{"compound": "LuPt2Al2", "space_group": "P4/nmm", "system": "uniaxially strained by -1% along [110]", "method": "r²SCAN", "⟨ε_⊥⟩ [%]": 0.310}
{"compound": "CdZn5S6", "space_group": "R3", "system": "uniaxially strained by +1.5% along [11-20]", "method": "HSE06", "⟨ε_⊥⟩ [%]": -0.453}
{"compound": "Co6PtPd", "space_group": "P4/mmm", "system": "uniaxially strained by +2.4% along [110]", "method": "PBEsol", "⟨ε_⊥⟩ [%]": -0.664}
{"compound": "rhombohedral Lu6MoO12", "system": "uniaxially strained by -3% along [0001]", "method": "r²SCAN", "⟨ε_⊥⟩ [%]": 0.790}
{"compound": "ordered Ga0.875Al0.125Te0.125Se0.875", "space_group": "P3m1", "system": "uniaxially strained by +0.5% along [1-100]", "method": "HSE06+D3", "⟨ε_⊥⟩ [%]": -0.067}
{"compound": "Zr3O", "space_group": "R-3c", "system": "uniaxially strained by +1.5% along [11-20]", "method": "r²SCAN", "⟨ε_⊥⟩ [%]": -0.478}
{"compound": "LaLuSc2Se6", "space_group": "P3m1", "system": "uniaxially strained by -3% along [1-100]", "method": "PBEsol", "⟨ε_⊥⟩ [%]": 1.920}
{"compound": "CaPt2AlSn", "space_group": "P4/nmm", "system": "uniaxially strained by -1% along [110]", "method": "r²SCAN", "⟨ε_⊥⟩ [%]": 0.468}
{"compound": "palladium silicide", "space_group": "P-62m", "system": "uniaxially strained by -1.5% along [11-20]", "method": "r²SCAN", "⟨ε_⊥⟩ [%]": 0.688}
{"compound": "Sc3RuIr2Al3", "space_group": "P-62m", "system": "uniaxially strained by -3.6% along [0001]", "method": "r²SCAN", "⟨ε_⊥⟩ [%]": 1.095}
{"compound": "CsRbNbCl4Br2", "space_group": "I-4m2", "system": "uniaxially strained by +1.5% along [001]", "method": "r²SCAN", "⟨ε_⊥⟩ [%]": -0.425}
{"compound": "Ir2Rh3Ag", "space_group": "P3m1", "system": "uniaxially strained by +0.75% along [0001]", "method": "r²SCAN", "⟨ε_⊥⟩ [%]": -0.205}
{"compound": "Al2B6N5P3", "space_group": "P3m1", "system": "uniaxially strained by -1% along [1-100]", "method": "r²SCAN", "⟨ε_⊥⟩ [%]": 0.202}
{"compound": "CoAl3", "space_group": "P63/mmc", "system": "uniaxially strained by +1.5% along [0001]", "method": "r²SCAN", "⟨ε_⊥⟩ [%]": -0.152}
{"compound": "Nb3MoSe2Te6", "space_group": "P3m1", "system": "-1% uniaxial strain along [1-100]", "method": "r²SCAN+rVV10", "⟨ε_⊥⟩ [%]": 0.286}
{"compound": "PdCoO2 delafossite", "system": "uniaxially strained by -1% along [0001]", "method": "r²SCAN", "⟨ε_⊥⟩ [%]": 0.301}